| formula | space group | system | method | remark | ΔE_rxn per atom removed (overall reaction) [eV] |
|---|---|---|---|---|---|
| LaF3(0001) | - | reaction La* + 3 F* + 2 PMe3(g) → La vacancy + LaF3(PMe3)2(g) at a top La atom (originally bonded to 9 F), 1.33 nm² cell | RPBE//r²SCAN+rVV10 | not checked against measurements | 2.12 |
| (10-14) surface of MgCl2 | - | reaction Mg* + 2 Cl* + pyridine(g) → Mg vacancy + MgCl2(py)(g) (py = pyridine) at a top Mg atom (originally bonded to 5 Cl), A = 1.56 nm² per surface cell | HSE06-D3(BJ)//r²SCAN+rVV10 | not checked against measurements | 1.97 |
| (110) surface of MgF2 | - | reaction Mg* + 2 F* + Hacac(g) → Mg vacancy + MgF(acac)(g) + HF(g) at a top Mg atom (originally bonded to 5 F), A = 1.58 nm² per surface cell | r²SCAN+rVV10 | this method missed its lab check on which materials etch | 5.33 |
| bixbyite-structure Y2O3(111) fluorinated to 3.1 F per nm² | - | reaction Y* + 3 F* + 3 HCl(g) → Y vacancy + YCl3(g) + 3 HF(g) at a top Y atom (originally bonded to 3 O and 3 F), A = 1.94 nm² per surface cell | RPBE//r²SCAN+rVV10 | r2SCAN+rVV10 missed its lab check on which materials etch | 6.37 |
| InF3 bulk phase | R-3c | etch reaction InF3(s) + 3 CH3OH(g) → In(OCH3)3(g) + 3 HF(g) | r²SCAN+rVV10 | - | 4.73 |
| α-AlF3(01-12) at its fivefold site | - | reaction Al* + 3 F* + Al(CH3)3(g) → Al vacancy + AlF2(CH3)(g) + AlF(CH3)2(g) at a top Al atom (originally bonded to 5 F), 1.92 nm² cell | rev-vdW-DF2//r²SCAN+rVV10 | r2SCAN+rVV10 missed its lab check on which materials etch | 4.32 |
| β-ZrF4(100) bearing one additional ZrF4 unit | - | reaction Zr* + 4 F* + Sn(acac)2(g) → ZrF3(acac)(g) + SnF(acac)(g) at the added Zr atom (originally bonded to 6 F), A = 1.54 nm² per surface cell | r²SCAN+rVV10 | this method missed its lab check on which materials etch | 1.58 |
| a-HfO2 surface, F surface density 6.7 nm⁻² | - | reaction Hf* + 4 F* + 3 SiH4(g) → Hf vacancy + HfH3F(g) + 3 SiH3F(g) at a top Hf atom (originally bonded to 5 F and 1 O), A = 1.19 nm² per surface cell | ωB97M-V//r²SCAN+rVV10 | r2SCAN+rVV10 missed its lab check on which materials etch; one patch of a glass that a learned potential made; the surface is metastable, as it has a lower form | 7.71 |